Simulation summary

Q: What does r2SCAN meta-GGA give for CrNi3Pt12 (P4/mmm)?
A: The d_NN(Ni–Pt) is 2.72 angstrom, the d_NN(Pt–Pt) is 2.72 angstrom and the d_NN(Cr–Pt) is 2.73 angstrom.

Q: What does r2SCAN+rVV10 give for Bi2RbCs2Cl9 (P321)?
A: The d_NN(Bi–Cl) is 2.58 angstrom, the d_NN(Rb–Cl) is 3.41 angstrom and the d_NN(Cs–Cl) is 3.66 angstrom.

Task: estimate the r2SCAN meta-GGA result for InB3O6 (C2).
Answer: d_NN(B–O) 1.33 angstrom and d_NN(In–O) 2.13 angstrom

Q: What does r2SCAN meta-GGA give for SnGaZn2Rh4 (P4/mmm)?
A: The d_NN(Rh–Ga) is 2.61 angstrom, the d_NN(Rh–Zn) is 2.61 angstrom and the d_NN(Rh–Sn) is 2.67 angstrom.

Q: What does r2SCAN+U+rVV10 give for Fr2WI6 (Fm-3m)?
A: The d_NN(W–I) is 2.78 angstrom and the d_NN(Fr–I) is 4.08 angstrom.

Task: estimate the r2SCAN+U result for U3O8 (Ama2).
Answer: d_NN(U–O) 1.95 angstrom

Task: estimate the r2SCAN meta-GGA result for CuPd4Sc (Cmmm).
Answer: d_NN(Pd–Cu) 2.68 angstrom and d_NN(Sc–Pd) 2.69 angstrom

Task: estimate the r2SCAN+U result for Ni3Co2SbP6O24 (P1).
Answer: d_NN(P–O) 1.49 angstrom, d_NN(Sb–O) 1.92 angstrom, d_NN(Ni–O) 1.93 angstrom and d_NN(Co–O) 2.05 angstrom

Q: What does r2SCAN+rVV10 give for RbSbH2Cl8 (P-1)?
A: The d_NN(H–Cl) is 1.30 angstrom, the d_NN(Sb–Cl) is 2.38 angstrom and the d_NN(Rb–Cl) is 3.24 angstrom.

Task: estimate the r2SCAN meta-GGA result for VRhPt (C2/m).
Answer: d_NN(V–Rh) 2.52 angstrom and d_NN(V–Pt) 2.66 angstrom

Task: estimate the r2SCAN meta-GGA result for CaPtO3 (R-3).
Answer: d_NN(Pt–O) 2.02 angstrom and d_NN(Ca–O) 2.23 angstrom

Q: What does r2SCAN+rVV10 give for K4HCl2F (P2/m)?
A: The d_NN(K–F) is 2.76 angstrom, the d_NN(K–H) is 2.82 angstrom and the d_NN(K–Cl) is 3.03 angstrom.

Task: estimate the r2SCAN+rVV10 result for C15H13Cl2NOS (P-1).
Answer: d_NN(C–H) 1.08 angstrom, d_NN(C–O) 1.24 angstrom, d_NN(C–C) 1.36 angstrom, d_NN(C–N) 1.36 angstrom, d_NN(C–Cl) 1.71 angstrom and d_NN(C–S) 1.72 angstrom

Q: What does r2SCAN meta-GGA give for Zr3N2 (R-3c)?
A: The d_NN(Zr–N) is 2.27 angstrom.

Task: estimate the r2SCAN meta-GGA result for TiCoRhZn (F-43m).
Answer: d_NN(Co–Zn) 2.56 angstrom, d_NN(Ti–Co) 2.56 angstrom and d_NN(Ti–Rh) 2.56 angstrom

Task: estimate the r2SCAN+rVV10 result for Ca3GeTe4 (Pmn21).
Answer: d_NN(Ge–Te) 2.79 angstrom and d_NN(Ca–Te) 3.14 angstrom

Q: What does r2SCAN meta-GGA give for Sr2MgO2Cl2 (I4/mmm)?
A: The d_NN(Mg–O) is 2.04 angstrom, the d_NN(Sr–O) is 2.60 angstrom and the d_NN(Mg–Cl) is 2.72 angstrom.

Task: estimate the r2SCAN+rVV10 result for MoW3Te8 (P-6m2).
Answer: d_NN(Mo–Te) 2.72 angstrom and d_NN(W–Te) 2.72 angstrom

Task: estimate the r2SCAN meta-GGA result for In2Sc4O (I4/mmm).
Answer: d_NN(Sc–O) 2.16 angstrom and d_NN(Sc–In) 3.02 angstrom

Q: What does r2SCAN+rVV10 give for Ag6SeCl12 (R-3)?
A: The d_NN(Se–Cl) is 2.43 angstrom and the d_NN(Ag–Cl) is 2.50 angstrom.

Task: estimate the r2SCAN meta-GGA result for Mo3N2 (R-3c).
Answer: d_NN(Mo–N) 2.08 angstrom

Q: What does r2SCAN meta-GGA give for Sn2Zr4CN (P-3m1)?
A: The d_NN(Zr–N) is 2.29 angstrom, the d_NN(Zr–C) is 2.30 angstrom and the d_NN(Zr–Sn) is 3.08 angstrom.

Task: estimate the r2SCAN meta-GGA result for PdNbTi2 (P4/mmm).
Answer: d_NN(Ti–Pd) 2.77 angstrom and d_NN(Ti–Nb) 2.78 angstrom

Q: What does r2SCAN meta-GGA give for Mg3Rh4B2 (P2/m)?
A: The d_NN(B–B) is 1.91 angstrom, the d_NN(Rh–B) is 2.12 angstrom, the d_NN(Mg–B) is 2.60 angstrom and the d_NN(Mg–Rh) is 2.67 angstrom.